GGA-PBE run on cubic Mg₃ZnO₄ [Pm3̄m], Zn-site Cu, 1 of 4 replaced (remark: doubtful) finished: total magnetic moment per cell = 1 Bohr magnetons, largest on-site spin moment = 0.581 Bohr magnetons
HSE03 run on tetragonal TiSi₂C₃ [I4̄m2] finished: calculated largest Eg near the Fermi energy = 1.438 eV, calculated E_LUMO − E_HOMO = 1.438 eV
r²SCAN run on Ni2InSb [Pmn21], (100) surface, 3.8 Å film finished: E_vac − EF = 4.40 eV
GGA-PBE run on tetragonal Pd₂InSb [P4/mmm], neutral Pd on the In site, 32-atom supercell finished: DOS within ~0.4 eV of EF = 0.411 states/eV per atom
r²SCAN run on tetragonal NiCu₂ [I4/mmm], neutral missing Ni atom, 27-atom supercell (remark: doubtful) finished: DOS within ~0.4 eV of EF = 0.637 states/eV per atom, spin polarization P close to the Fermi level = -32.67 %, total magnetic moment per cell = 2.505 Bohr magnetons, largest on-site spin moment = 0.417 Bohr magnetons
vdW-DF-cx run on monoclinic In₂Al₃As₄Sb [Cm], As-site Te (site 4 of 4), 1 of 12 replaced (remark: doubtful: it includes the strain energy of another functional's geometry) finished: substitutional energy = 0.85 eV
GGA-PBEsol run on CaZnCu4 [Cmmm] finished: mass density = 6.650 g/cc, mean nearest-neighbor separation = 2.561 Å, lattice constant a = 5.052 Å, b lattice parameter = 8.793 Å, unit-cell parameter c = 4.043 Å, mean Zn–neighbor distance (6 nearest neighbors) = 2.519 Å
GGA-PBEsol run on tetragonal PaIr₃ [P4/mmm], neutral missing Ir atom (site 1 of 2), 32-atom supercell at +2.4% equibiaxial strain parallel to (001), Ir-rich growth conditions finished: E_form = 2.24 eV